First-principles data

NbMn2 in P63/mmc by r²SCAN -> net spin moment 0.0 Bohr magnetons per atom
Mo6Fe3NiN2 in P2_1, No. 4, (001) surface by r²SCAN -> work function 4.3 eV